First-principles data

gaseous SiF2Cl, name: chlorodifluorosilyl radical | ωB97M-V//ωB97X-D3(BJ) | adiabatic ionization potential 8.45 eV | adiabatic electron affinity (EA_a) 2.77 eV
gaseous tetrakis(dimethylamido)zirconium (Zr(NMe2)4), Zr atom (bonded to 4 N), isolated molecule | r2SCAN ΔSCF on r2SCAN+rVV10 geometries (remark: its lab check passed, but lacked some of these elements; its calibration, in a metal, may not carry over; less sure for a transition metal in a compound) | EB(Zr 3d5/2) (E_vac = 0, calibrated to one experimental line) 185.22 eV
SiCl on Ru(0001), 1.02 nm² surface supercell | RPBE//rev-vdW-DF2 | coverage-dependent average formation energy per adsorbate, θ = 1.0 nm⁻², relative to SiH4, HCl and H2 in the gas phase -2.10 eV | coverage-dependent average formation energy per adsorbate, θ = 3.9 nm⁻², relative to SiH4, HCl and H2 in the gas phase -2.10 eV | coverage-dependent average formation energy per adsorbate, θ = 5.9 nm⁻², relative to SiH4, HCl and H2 in the gas phase -2.05 eV | coverage-dependent average formation energy per adsorbate, θ = 7.9 nm⁻², relative to SiH4, HCl and H2 in the gas phase -1.96 eV | coverage-dependent average formation energy per adsorbate, θ = 8.8 nm⁻², relative to SiH4, HCl and H2 in the gas phase -1.79 eV | coverage-dependent average formation energy per adsorbate, θ = 9.8 nm⁻², relative to SiH4, HCl and H2 in the gas phase -1.62 eV
gaseous TaS2, name: tantalum disulfide | ωB97M-V//ωB97X-D3(BJ) (remark: spin-contaminated) | ΔE_relax (anion, neutral geometry → anion geometry) -0.15 eV
alpha-cristobalite SiO2 (101) surface carrying 4.9 × 10¹⁴ single silanols/cm², band of the bend of OH bonded to Hf and Si (mixed with the wag of NH2 bonded to Hf and N; 2 modes per cell) at the reacting site after the step O-HfCl3* + N2H4 → O-HfCl2(NHNH2)* + HCl (earlier: HfCl4 binds at O-H and loses Cl as HCl), 1.6 nm² supercell | rev-vdW-DF2 (remark: such values missed their lab check in r2SCAN+rVV10; the product may have lower forms) | intensity-weighted band center in the harmonic approximation 1033 cm⁻¹
a-In–Ga–Zn–O with cation ratio In:Ga:Zn = 2:1:1, O atom (bonded to 3 In and 1 Ga; 3.90 Å from the defect) at interstitial H (charge -1; as H on metal; nearest metals In at 1.8 Å, Ga at 2.6 Å, Zn at 2.7 Å, Zn at 2.7 Å and In at 2.7 Å) | DFT (r2SCAN) (remark: such values missed their lab check; a learned potential made the glass; usually not the lowest form at this charge; includes a lasting rearrangement of the glass) | ¹⁷O quadrupolar coupling constant C_Q 2.58 MHz | ηQ 0.83
TiN(001)/a-Al2O3/TiN(001) stack with 5.2 extra O atoms per nm², O atom (bonded to 3 Al at 1.91 to 2.00 Å and 1 Ti at 2.04 Å; 2.0 Å into the amorphous Al2O3 from the electrode's outer plane) in a stack | r2SCAN ΔSCF (remark: atoms' shifts narrowly missed their lab check; one small model of the interface; the stack has a lower, rebuilt form; the oxide's binding energies are probably too high) | O 1s core-electron binding energy (CEBE) from the Fermi level, with one-line calibration to experiment 530.79 eV
InGaZnO4 quenched into the amorphous state at 3 K ps⁻¹, O atom (bonded to 2 In and 1 Ga; to 3 In and 1 Ga without the defect; 3.06 Å from the defect) at interstitial H (charge +1; as a hydroxyl; nearest metals Ga at 2.4 Å, In at 2.6 Å, Zn at 2.7 Å, Zn at 2.7 Å and Ga at 2.9 Å) | DFT (r2SCAN) (remark: not checked against measurements; a learned potential made the glass; without the cell's charged background, about 0.2 eV higher per unit of positive charge; with the core hole its sign may differ) | O 1s binding energy shift in the initial-state approximation, relative to the O mean in the pristine film -0.03 eV | O 1s binding energy shift without final-state effects, relative to the same atom in the absence of the defect -0.88 eV
tin-doped InP (F-43m) with a dopant concentration of 6.1×10²⁰ atoms/cm³ (3.12% of the indium replaced), periodic dopant array, charge state q = 0, cell fixed to the undoped r2SCAN+rVV10 lattice, no SOC | DFT (r2SCAN) (remark: not checked against measurements; the Fermi level is uncertain; the sampled k-points may miss some valleys) | Fermi energy measured from the bottom of the conduction band 0.952 eV
trigonal BaSi2 (space group #164), DFT-r2SCAN optimised crystal structure | r2SCAN + spin-orbit coupling + Boltzmann transport with a constant mean free path (remark: the same calculation in r2SCAN missed its lab check) | Hall carrier density at 295 K from the absolute value of the average Hall coefficient 5.19 ×10²² cm⁻³ | 295 K Hall mobility per nm of MFP 0.428 cm²/Vs
monoclinic ZrO2 (space group #14), point defect Mo_Zr, net spin moment: 0 μB for charge +2, 1 μB for charge +1 | hybrid DFT (HSE06) (remark: such values missed their lab check) | reorganisation energy λ for q = +2, starting at the q = +1 equilibrium geometry 0.91 eV | SHR in charge state +2, from the geometry of charge state +1 17 | effective phonon energy at charge +2, +2/+1 configuration coordinate 47 meV | reorganisation energy λ for q = +1, starting at the q = +2 equilibrium geometry 0.98 eV | SHR in charge state +1, from the geometry of charge state +2 19 | effective phonon energy at charge +1, +2/+1 configuration coordinate 46 meV
C11b-phase WSi2 bicrystal boundary of symmetric tilt type, with grain boundary plane (102) and rotation axis [010] | RPBE (remark: not checked against measurements; a lower structure may exist) | grain boundary energy 1.751 J/m²
H atom transfer from adsorbed CH3C(CH3)NCCH2 to the Si-terminated CoSi2(111) surface, leaving CH3C(CH2)NCCH2* | optB88-vdW//rev-vdW-DF2 (remark: not checked against measurements) | reaction energy with each species adsorbed separately 0.14 eV
one W atom on free-standing monolayer 1H-WSe2 with a vacancy of one W and three of its Se neighbours (cut from the upper face) | r2SCAN+rVV10 (remark: not checked against measurements; leaving the opening costs more) | activation energy for penetration of the sheet from its lowest-energy site 1.41 eV
interstitial H in amorphous In-Ga oxide (In:Ga = 2:1), Fermi level at the conduction band minimum, against ½H2 | hybrid DFT (HSE06) (remark: a learned potential made the glass; not checked against measurements; some of its traps are shallow in r2SCAN, and may ionise in a larger cell) | std. dev. of formation energy over sites, q = -1 0.41 eV
ionizing collision of an electron with a free ClO3 molecule producing ClO2 + O⁺ + 2e | ωB97M-V//ωB97X-D3(BJ) (remark: not checked against measurements) | thermochemical reaction threshold ΔE(0 K) 15.30 eV